Simulation summary

According to DFT-PBEsol, the neutral In vacancy ($\mathrm{V_{In}}$) (next to 4 P) in In$_{6}$P$_{4}$SbAs (C222) (24-atom supercell, elemental reference states) (remark: doubtful: it relaxed to a cell whose proportions differ from the given one's by over 8%) has a formation energy E$_{f}$ of 3.85 eV.